Calculated properties

a single In adatom at an A step (with a square microfacet) of Re(0001) was studied in GGA-PBEsol, where its energy change on moving from the terrace to the foot of the step equals -0.799 eV.
Within rev-vdW-DF2, the band of the O-H stretch of weakly hydrogen-bonded OH bonded to Hf and three Mg (the lower in wavenumber of 2 such; one mode per cell) at the reacting site after the step O-H* + Hf(NMe2)4 → O-Hf(NMe2)3* + HNMe2 on MgO(111) surface carrying 13.1 bridging OH groups per nm² (0.9 nm² per periodic cell) (remark: not checked against measurements; the product may have lower forms) is found to have an infrared intensity per cell for polarization perpendicular to the surface of 1.0 km/mol.
Within B3LYP-D4/C-PCM, the intermediate in the aqueous cleavage of the Ga-O bond of Ga(OH)2(H2O)-OGa(OH)2(H2O) (a cluster model of Ga2O3) by NH2OH (by its O) (3 further explicit waters, etchant at 1 mol/L, a path on which the metal first binds the new group; at this point: with the bond whole and a new group other than water on the metal) is found to have a r(Ga–O_leaving) of 1.889 Å.
Within optB88-vdW//rev-vdW-DF2, COOH on Mo(321) with 1.2 preadsorbed C₆H₆ per nm² (slab cell with a surface area of 1.67 nm²) (remark: the same calculation in rev-vdW-DF2 missed its lab check on clean surfaces; the clean surface's cell may differ in width) is found to have an adsorption energy difference from the bare surface (positive if weaker) of -0.06 eV.
W on In's site next to a vacancy of Ga in InGaZnO4 in P2/m (with its cations ordered, on the In site with 6 O neighbours at a mean 2.19 Å, net spin 2 μB at charge +2 and 1 μB at charge +1) was studied in HISS (remark: such values missed their lab check), where its emission bandwidth at 0 K for electron capture by a center of charge +2 equals 0.51 eV.
The etch step (*O)ZrF3 + HF(g) → *OH + ZrF4(g) (HF breaking the last Zr-O back bond; once the site has reacted with 2 HF; Zr in place of the reacting Si atom; the site also has a dative bond to *OH) on α-cristobalite SiO₂(101) surface with 4.9 single silanols/nm² (A_cell = 1.63 nm²) was studied in r2SCAN+rVV10, where its slab HOMO energy vs. vacuum before the reaction step equals -8.51 eV, its pre-reaction lowest unoccupied energy level of the slab with respect to vacuum equals -2.16 eV, its E_HOMO − E_vac of the slab (after the step, any gaseous product desorbed) equals -7.86 eV and its lowest unoccupied eigenvalue of the reacted slab, referenced to the vacuum level, with no gas-phase products present equals -1.39 eV.
A Zn atom (bonded to 4 O; 3.48 Å from the defect) at interstitial H (charge -1; as a hydroxyl; nearest metals In at 2.6 Å, Zn at 2.6 Å, In at 2.6 Å, In at 2.9 Å and Zn at 2.9 Å) in amorphous indium-zinc oxide (1:1 In:Zn) was studied in r2SCAN meta-GGA (remark: not checked against measurements; a learned potential made the glass; metals trap two of the electrons, and in HSE06 such forms are almost never as stable as charge +1; includes a lasting rearrangement of the glass; without the cell's charged background, about 0.2 eV higher per unit of positive charge; with the core hole its sign may differ), where its Zn 1s binding energy shift without final-state effects, relative to the Zn average in the defect-free film equals 0.07 eV and its ΔEB(Zn 1s, initial state) with respect to the same site in the defect-free cell equals 0.02 eV.
an O vacancy near the interface of HfSiO4 on Si(001) (0.7 Å into the amorphous HfSiO4 from interface 2, the lower (001) face of Si against HfSiO4, at a site bonded to 2 Hf + 1 Si) was studied in TASK (remark: one site in one model; one charge is only metastable; not converged with the cell's size; a lower structure may be missing; the same calculation in HSE06 missed its lab check), where its ε(+2/+1) − E_VBM, Si equals -0.13 eV and its ε(+2/0) − E_VBM, Si equals -0.27 eV.
The O atom (of those within 4 Å) whose 1s level changes most at an O vacancy (charge 0) in amorphous indium-zinc oxide (1:2 In:Zn) was studied in r2SCAN with half a core hole (remark: such values missed their lab check; a learned potential made the glass; some sites may ionize in a larger cell; some sites aren't minima in HSE06; some sites include a lasting rearrangement of the glass), where its O K-edge XANES onset at 0.25 Mb (mean of the 9 sites with 1 In and 3 Zn nearest neighbours, broadened by 1 eV, energy scale aligned to the measured ZnO peak) equals 531.40 eV, its site-averaged O K-edge XANES centroid (26 sites, range 528–548 eV, broadening 1 eV, aligned to the experimental ZnO peak) equals 538.56 eV, its lowest O K-edge XAS centroid among 26 sites (528–548 eV window, 1 eV broadening, aligned to the experimental peak of ZnO) equals 538.09 eV, its center of gravity of the O K-edge absorption spectrum between 528 and 548 eV (broadened by 1 eV, calibrated against the measured peak of ZnO, highest of 26 sites) equals 538.99 eV, its 1σ of the O K-edge XANES centroid (N = 26 sites) equals 0.24 eV and its centre of gravity of the oxygen K-edge absorption spectrum in the range 528–548 eV (broadened by 1 eV, calibrated to the experimental ZnO peak), mean for the 8 sites with 2 In and 2 Zn nearest neighbours equals 538.40 eV.
Si-C scission in SiF₃-CH₂F by H₃O⁺-mediated hydrolysis in water, modelling a low-k film before or after plasma exposure (associative pathway, 3 additional explicit waters, etchant concentration 1 mol/L) was studied in DLPNO-CCSD(T)/CBS//B3LYP-D4 plus ωB97M-V/SMD solvation (remark: this method missed its lab check; in ωB97M-V/SMD it lies below a neighboring minimum, so is no barrier from that side; probably too high, as the hydronium must stay beside the bond), where its Gibbs free energy difference ΔG at 25 °C of transition state 1 (Si-O formation accompanied by H transfer) with respect to the sum of the isolated reactants equals 46.7 kJ mol⁻¹.
rock salt AlN with C on 4.17% of the anion sites and O on 4.17% of the anion sites (stress-free, Al48C2N44O2 cell) was studied in r2SCAN+rVV10, where its effective coordination number of Al equals 6.0, its average bond length lav of Al equals 2.021 Å, its effective coordination number of N equals 6.0, its average bond length lav of N equals 2.020 Å, its effective coordination number of O equals 5.9 and its average bond length lav of O equals 2.082 Å.
Within PBE0-D3(BJ)/SMD//B3LYP-D4 with no outer waters, the aqueous conversion of [TiCl3(OH)2(H2O)]²⁻ (distorted octahedral, doublet) to [TiCl3(OH)2]²⁻ (trigonal bipyramidal, doublet) (balanced with H2O(l)) (remark: not checked against measurements) is found to have a ΔG⦵ at 25 °C of -14.4 kJ mol⁻¹.
Within r2SCAN meta-GGA, a suspended (110)-oriented film, 0.72 nm in thickness, of ScAl in Pm3̄m, No. 221 (thickness of 3 atomic planes) (remark: this method missed its lab check on elements' work functions) is found to have a Φ of 4.00 eV.
Within DD-PBE0 on HSE06 geometries, substitutional Zn on the Al site adjacent to substitutional Zr on the Al site in wurtzite aluminum nitride (charge +1, spin 1/2, about Cs symmetry, nucleus: N with 3 Al at 1.90 Å and 1 Zn at 2.18 Å, with the most spin) is found to have a ¹⁴N Fermi contact hyperfine constant of 16.0 MHz, a nitrogen-14 anisotropic hyperfine parameter (A∥ − a)/2 of 29.1 MHz, an e²Qq/h (¹⁴N) of 5.43 MHz and a net unpaired spin inside the atomic Voronoi polyhedron of 0.606 electrons.
An In atom (bonded to 6 O; 3.79 Å from the defect) at an O vacancy holding two H (charge +2; as one H on metal and a hydroxyl; the missing O was bonded to 3 Ga; nearest metals Ga at 2.0 Å, Ga at 2.1 Å, Ga at 2.3 Å, Ga at 2.8 Å and Ga at 3.1 Å) in amorphous indium-gallium oxide (1:2 In:Ga) was studied in LAK on r2SCAN geometries (remark: such values missed their lab check, which had only other elements; a learned potential made the glass), where its ¹¹⁵In nuclear quadrupole coupling constant (C_Q) equals -247 MHz.
A Ga atom (bonded to 4 O; 3.74 Å from the defect) at an O vacancy holding two H (charge 0; as two H on metals; the missing O was bonded to 1 Ga and 2 Zn; nearest metals Ga at 1.8 Å, Zn at 2.0 Å, Zn at 2.1 Å, Zn at 2.8 Å and Zn at 3.7 Å) in amorphous gallium-zinc oxide (1:1 Ga:Zn) was studied in r2SCAN meta-GGA (remark: not checked against measurements; a learned potential made the glass; with the core hole its sign may differ), where its Ga 1s binding energy shift without final-state effects, relative to the Ga average in the defect-free film equals -0.29 eV and its ΔEB(Ga 1s, initial state) with respect to the same site in the defect-free cell equals 0.02 eV.
The ligand transfer F* + CCl4 → Cl* + CFCl3, which hands Cl to a top Al atom (originally bonded to 4 F and 2 O) on a-AlOF (1.39 nm² slab cell) was studied in HSE06-D3(BJ)//r2SCAN+rVV10 (remark: not checked against measurements; one site of one small amorphous model; the starting site has a lower form), where its adsorption energy of the reactant in the initial state, negative when bound equals -0.56 eV, its E_rxn, isolated reactants to isolated products equals 0.01 eV and its ΔE_rxn (separated reactants → adsorbed products, before desorption) equals 0.64 eV.
gaseous GaMe(NH2)2 (name: diamido(methyl)gallium) was studied in binary-encounter-Bethe (BEB) theory on G0W0 levels//ωB97X-D3(BJ) (remark: not checked against measurements), where its electron-impact ionisation rate coefficient for Maxwellian electrons at kT = 2 eV equals 3.8e-16 m³/s, its electron-impact ionisation rate coefficient for Maxwellian electrons at kT = 3 eV equals 2.8e-15 m³/s, its electron-impact ionisation rate coefficient for Maxwellian electrons at kT = 5 eV equals 1.7e-14 m³/s and its electron-impact ionisation rate coefficient for Maxwellian electrons at kT = 10 eV equals 8.5e-14 m³/s.
perovskite CaTiO₃ with 4 Ca replaced by La and 4 Ti by Sc in a supercell of 8 formula units (one special quasirandom structure, stress-free, space group P1, pseudo-cubic axes ordered a ≤ b ≤ c) was studied in GGA-PBEsol (remark: the same calculation in r2SCAN+rVV10 missed its lab check; the perovskite cell's tilts and polarity may come from its cation order; the cell is polar, so this may be a frozen ferroelectric's response), where its frequency of the soft mode polarized along a equals 133 cm^-1, its soft-mode frequency along the b axis equals 101 cm^-1, its c-axis soft-mode frequency equals 162 cm^-1, its soft-mode dielectric strength normalised to the sum over all polar phonons (E ∥ a) equals 0.14, its soft-mode fraction of the ionic dielectric constant along b equals 0.28 and its relative contribution of the soft mode to the lattice dielectric constant along c equals 0.14.
Within r2SCAN+rVV10 on rev-vdW-DF2 geometries, an ordered monolayer of the thiol C7H8S (R-SH → RS* + ½ H2, R = benzyl) on bare (111)-oriented iridium surface (coverage 5.24 molecules nm⁻², 2 per surface cell) (remark: not checked against measurements; a thicker slab probably binds a little more strongly) is found to have a SAM formation energy per molecule vs the unfunctionalized surface and gas-phase precursor (negative if exothermic) of -2.15 eV.
Substitutional Zn on the Si site in 3C-silicon carbide in F4̄3m, No. 216 (3C polytype, charge -1, spin 1/2, about C3v symmetry, nucleus: Si with 4 C at 1.86 to 1.90 Å, 1.86 Å from the atom with the most spin, mean of 3 alike) was studied in DD-PBE0 on HSE06 geometries, where its net unpaired spin inside the atomic Voronoi polyhedron equals 0.005 electrons.
Within r2SCAN meta-GGA, an O atom (bonded to 2 In and 1 Ga; 3.97 Å from the defect) at an O vacancy (charge +2; the missing O was bonded to 2 In and 1 Ga; nearest metals In at 2.0 Å, Ga at 2.1 Å, In at 2.7 Å, Zn at 3.1 Å and Ga at 3.1 Å) in amorphous In-Ga-Zn oxide (In:Ga:Zn = 4:1:1) (remark: such values missed their lab check; a learned potential made the glass) is found to have a C_Q(¹⁷O) of 4.55 MHz and an asymmetry ηQ of the quadrupole coupling tensor of 0.63.
Within PBEsol on HSE06 geometries, substitutional Ir on the Ga site in wurtzite gallium nitride in P6₃mc, No. 186 (charge -1, spin 3/2, about C3v symmetry, nucleus: Ga with 4 N at 1.95 Å, 5.25 Å from the atom with the most spin) (remark: the isotropic part lacks core polarization) is found to have a Fermi contact term for ⁶⁹Ga of 10.5 MHz and an anisotropic part (A∥ − a_iso)/2 of the ⁶⁹Ga hyperfine interaction of 0.49 MHz.
Within optB86b-vdW on r2SCAN geometries, migration of the Fe interstitial in Ta₂AlC in P6₃/mmc, No. 194 (remark: not checked against measurements) is found to have a migration barrier within the (001) plane of 0.40 eV, an upper bound on the barrier to 3D long-range migration, Em of 5.61 eV and a solution energy at the highest saddle point, relative to bulk Fe of 1.91 eV.